Q: What does r²SCAN give for Mn3Ga4 [C2/m]?
A: The nearest-neighbour Mn–Ga distance is 2.53 Å and the minimum Mn–Mn interatomic distance is 2.68 Å.

Task: estimate the r²SCAN result for SrPt5P2 [Immm].
Answer: nearest-neighbour Pt–P distance 2.27 Å and nearest-neighbour Sr–P distance 3.18 Å

Q: What does r²SCAN give for CaMgAg4In2 [R-3m]?
A: The nearest-neighbour Mg–Ag distance is 2.76 Å, the nearest-neighbour Ag–In distance is 2.87 Å and the nearest-neighbour Ca–Ag distance is 3.06 Å.

Task: estimate the r²SCAN result for NiRh2Pd [P4/mmm].
Answer: nearest-neighbour Ni–Rh distance 2.58 Å and minimum Pd–Pd interatomic distance 2.67 Å

Task: estimate the r²SCAN result for ScTa2B6 [P6/mmm].
Answer: minimum B–B interatomic distance 1.78 Å, nearest-neighbour Sc–B distance 2.45 Å and nearest-neighbour Ta–B distance 2.45 Å

Q: What does r²SCAN+U give for NiGa2VO6 [C2/c]?
A: The nearest-neighbour Ga–O distance is 1.83 Å, the nearest-neighbour V–O distance is 1.84 Å and the nearest-neighbour Ni–O distance is 2.06 Å.

Q: What does r²SCAN give for Na2InGaF6 [R3]?
A: The nearest-neighbour Ga–F distance is 1.88 Å, the nearest-neighbour Na–F distance is 2.26 Å and the nearest-neighbour In–F distance is 2.46 Å.

Task: estimate the r²SCAN result for RbAgRu2O8 [C2/m].
Answer: nearest-neighbour Ru–O distance 1.73 Å, nearest-neighbour Ag–O distance 2.18 Å and nearest-neighbour Rb–O distance 2.89 Å

Task: estimate the r²SCAN result for YCo6Ga6 [Immm].
Answer: minimum Co–Co interatomic distance 2.47 Å, nearest-neighbour Co–Ga distance 2.49 Å and nearest-neighbour Y–Ga distance 2.91 Å

Task: estimate the r²SCAN+U result for Rb2CrF5 [Pnma].
Answer: nearest-neighbour Cr–F distance 1.87 Å and nearest-neighbour Rb–F distance 2.83 Å

Task: estimate the r²SCAN result for TlBa2InO5 [Ima2].
Answer: nearest-neighbour Tl–O distance 2.11 Å, nearest-neighbour In–O distance 2.13 Å and nearest-neighbour Ba–O distance 2.62 Å

Q: What does r²SCAN give for YMnInS3 [Pnma]?
A: The nearest-neighbour Mn–S distance is 2.38 Å, the nearest-neighbour In–S distance is 2.72 Å and the nearest-neighbour Y–S distance is 2.74 Å.